We ran HSE06 hybrid DFT on Pt2Se3Te (C2/m, No. 12) and found that its theoretical electronic band gap is 0.00 eV.
When the (100) surface plane of HgGeSe (Pmn2_1, No. 31) (9.7 Å thick film) is calculated with r2SCAN meta-GGA, the theoretical electronic band gap is 0.98 eV.
We ran vdW-DF2 on the (11-20) surface plane of RbNaHg2Br6 (R-3, No. 148) (14.2 Å thick film) (remark: doubtful: the cells may differ in a second way, such as a distortion that only some of them made, so their differences needn't come from the stated change) and found that its theoretical electronic band gap is 2.25 eV.
We ran DFT (PBEsol) on the (100) surface plane of Zr2TiN2 (C2/m, No. 12) (9.2 Å thick film) and found that its theoretical electronic band gap is 0.00 eV.
We ran HLE16 on In3AlGa2P6 (Cm) and found that its theoretical electronic band gap is 1.72 eV.
We ran HSE06 hybrid DFT on Pd3PtZn2 (P4/mmm) and found that its theoretical electronic band gap is 0.00 eV.
When a (001) film of TiMoAl4 (~12 Å thick ({001} of the parent tetragonal lattice), outermost Ti replaced by Nb) is calculated with HSE06 hybrid DFT, the theoretical electronic band gap is 0.00 eV.
We ran r2SCAN meta-GGA on the (10-10) surface plane of 2H-copper(I) aluminate (9.9 Å thick film) and found that its theoretical electronic band gap is 1.74 eV.
We ran HSE06 hybrid DFT on the (100) surface plane of Na2PtS2 (Cmc2_1, No. 36) (3.6 Å thick film) and found that its theoretical electronic band gap is 1.89 eV.
We ran HSE06 hybrid DFT on TiMo3 (Fm-3m, No. 225) and found that its theoretical electronic band gap is 0.00 eV.
When the (11-20) surface of MgCd4S3Se2 (R3m) (4.2 Å film) is calculated with r²SCAN+D3(BJ), the theoretical electronic band gap is 2.62 eV.
We ran HSE06 hybrid DFT on MgZn4S3Te2 (R3m) and found that its theoretical electronic band gap is 1.27 eV.
When the (001) surface plane of lisiguangite (CuPtBiS3) (6.2 Å thick film) is calculated with HISS, the theoretical electronic band gap is 1.69 eV.
We ran DFT (PBEsol) on the (100) surface plane of Ta2Mo (C2/m, No. 12) (4.0 Å thick film) and found that its theoretical electronic band gap is 0.00 eV.
We ran HSE06 hybrid DFT on Pb3TeO4I2 (Amm2) and found that its theoretical electronic band gap is 2.62 eV.
When the (010) surface of Y3Si (Pnma) (13.6 Å film) is calculated with mBEEF, the theoretical electronic band gap is 0.00 eV.